crystal & symmetry & system & method & remark & result \\
\hline
NbTi3O8 & Cmmm, No. 65 & - & BLYP & - & electronic density of states near the Fermi level (within about 0.4 eV) 0.369 states/eV per atom \\
ordered CdS0.5Se0.5 & R-3m, No. 166 & As on the S site (As_S), 12.5% As & DFT-PBE & doubtful: the average over energy may be far from the value at the Fermi level itself, and can even change the other way & electronic density of states near the Fermi level (within about 0.4 eV) 0.186 states/eV per atom \\
NbRu2Al & P4/mmm, No. 123 & - & RPBE & - & electronic density of states near the Fermi level (within about 0.4 eV) 0.337 states/eV per atom \\
ordered Zr0.5Ti0.5PtTe4 & P2/m, No. 10 & Bi on the Te site (Bi_Te) (site 2 of 4), 6.25% Bi & r2SCAN+D3(BJ) & - & electronic density of states near the Fermi level (within about 0.4 eV) 0.414 states/eV per atom \\
Hf2ZrS5Te & P3m1, No. 156 & neutral H in an interstitial position (H_i), 36-atom cell & PBE+D3(BJ) & - & electronic density of states near the Fermi level (within about 0.4 eV) 0.171 states/eV per atom \\
CsTiBr3 & P63/mmc & - & DFT-PBEsol & - & electronic density of states near the Fermi level (within about 0.4 eV) 0.521 states/eV per atom; spin polarization near the Fermi level 73.77 %; max. atomic spin moment m_s 0.919 μB \\
Ru3Ni & P-6m2, No. 187 & under +1% of biaxial strain in the (0001) plane & DFT (r2SCAN) & - & electronic density of states near the Fermi level (within about 0.4 eV) 1.039 states/eV per atom \\
ThSc3As4 & Pm-3m, No. 221 & neutral Th vacancy (V_Th), 32-atom cell & MS2 & - & electronic density of states near the Fermi level (within about 0.4 eV) 0.217 states/eV per atom \\
W2AlSi3 & P4mm, No. 99 & Ge on the Si site (Ge_Si) (next to 4 Al, 1 Si and 5 W), 1 in 12 & DFT-PBE & - & electronic density of states near the Fermi level (within about 0.4 eV) 0.333 states/eV per atom \\
ordered Sn0.25Ge0.75 & R3m, No. 160 & As on the Ge site (As_Ge) (next to 1 Ge and 3 Sn), 1 in 21 & PBE+D3(BJ) & doubtful & electronic density of states near the Fermi level (within about 0.4 eV) 0.138 states/eV per atom \\
Ba2LaCu2TaO8 & P4/mmm, No. 123 & neutral Ba vacancy (V_Ba), 28-atom cell & DFT-PBEsol & - & electronic density of states near the Fermi level (within about 0.4 eV) 0.382 states/eV per atom \\
C49 zirconium disilicide & - & - & DFT (LDA) & - & electronic density of states near the Fermi level (within about 0.4 eV) 0.261 states/eV per atom \\